DFT results

orthorhombic Pd3Se2 (Cmcm, No. 63), (100) slab, film 5.4 angstroms in thickness / HSE / calculated energy gap 0.00 eV
tetragonal Ru6NbTa2Ti3 (I4/mmm, No. 139) / r²SCAN / D(E) averaged from about 0.4 eV below to about 0.4 eV above EF 1.037 states/eV per atom
monoclinic Ti4Si3Ge (P2/m, No. 10), neutral titanium-on-silicon antisite (site 3 of 3), 32-atom simulation cell, with respect to the elemental phases / r²SCAN / defect formation energy 0.51 eV
NaBeAs (P63/mmc), neutral As vacancy, 54-atom cell / HSEsol / cell spin magnetic moment 1 Bohr magnetons / largest single-site spin moment (m_max) 0.036 Bohr magnetons
monoclinic WSeTe (C2/m, No. 12), 2D sheet, 4L / r2SCAN+rVV10 / D(E) averaged from about 0.2 eV below to about 0.2 eV above EF 0.232 states/eV per atom
InGaBi2, (110) film, about 13 Å thick (on the ordered crystal's own axes), with Sb for the outermost Bi / HSE03 / calculated energy gap 0.00 eV
Mg5MnS6 (C2/m) / SevenNet-0 (machine-learned potential) / formation energy per atom -1.26 eV/atom
trigonal InAg2Au (P-3m1, No. 164), (11-20) slab, film 9.1 angstroms in thickness / r2SCAN+rVV10 / surface energy σ 0.88 J/m2
monoclinic AgPt2B (P21/m, No. 11), lead at the silver position, site fraction 1/8 / r²SCAN / substitution energy E_sub 0.56 eV
monoclinic In6SSe8 (Cm, No. 8), neutral vacant selenium site (site 3 of 8), 45-atom simulation cell, with respect to the elemental phases / rVV10 (remark: doubtful: the cells may differ in a second way, such as a distortion that only some of them made, so their differences needn't come from the stated change) / defect formation energy 1.04 eV
orthorhombic Cd4Mg2SeTe5 (Pmm2, No. 25), neutral vacant cadmium site (site 3 of 4), cell size N_atoms = 24 / optPBE-vdW (remark: doubtful: the moment doesn't fit the electron count, so bands are partly filled on this k-mesh) / calculated maximum bandgap in the neighbourhood of the Fermi energy 1.128 eV / calculated E_gap (HOMO-LUMO) 0.000 eV
MoNiP (Pnma) / GGA-PBEsol / D(E) averaged from about 0.4 eV below to about 0.4 eV above EF 0.753 states/eV per atom / modulus of rigidity (Hill average) 84.94 GPa / modulus of elasticity (Hill average) 230.0 GPa / Poisson's ratio νH in the Hill approximation 0.354 / aggregate compressional wave velocity VP 6.622 km s⁻¹ / S-wave velocity of the polycrystalline material 3.150 km s⁻¹
CsIBr2 (R-3m), (11-20) surface, 6.4 Å film / vdW-DF3-opt1 / surface energy σ 0.16 J/m2
tetragonal Ta2Sr3O7 (I4/mmm, No. 139), niobium at the tantalum position, site fraction 1/4 / r²SCAN / lattice constant a 4.018 Å / c 20.76 Å / average distance from the impurity site to the 6 nearest atoms 2.044 Å / volumetric strain based on volume per atom 0.187 %
hexagonal Mn3Sn (P63/mmc), In substituting for Sn, 1 in 6 / HSE (remark: doubtful: the result may owe much to the strain of another method's geometry) / D(E) averaged from about 0.4 eV below to about 0.4 eV above EF 0.500 states/eV per atom / DOS spin polarization near EF -52.57 % / cell spin magnetic moment 72.14 Bohr magnetons / largest single-site spin moment (m_max) 4.089 Bohr magnetons
monoclinic Al3InAs2Sb2 (Cm, No. 8) / PBEsol+D3(BJ) / hole effective mass (harmonic mean over directions) 0.161 m₀